DFT results

r2SCAN meta-GGA run on rhombohedral Sr3CdO4(0001) surface in R-3c finished: specific surface energy = 0.5 J/m2
r²SCAN+rVV10 run on AgCd2AlSe4 in I-42m, (101) surface (remark: may be polar) finished: specific surface energy = 0.7 J/m2
r2SCAN meta-GGA run on orthorhombic LaPtSi2(111) surface in Cmcm finished: specific surface energy = 1.3 J/m2
r2SCAN meta-GGA run on monoclinic Ag5SbS4(100) surface in Cc finished: specific surface energy = 0.3 J/m2
r2SCAN meta-GGA run on cubic Cu7Al(331) surface in Fm-3m finished: specific surface energy = 1.8 J/m2
r²SCAN+rVV10 run on trigonal Ti2Nb3Mo4(01-12) surface in P-3m1 finished: specific surface energy = 3.0 J/m2
r2SCAN meta-GGA run on Cu2CdSiTe2Se2 in Fmm2, (001) surface (remark: may be polar) finished: specific surface energy = 0.8 J/m2
r²SCAN+rVV10 run on ilmenite-type LiAsO3(0001) surface in R-3 finished: specific surface energy = 0.5 J/m2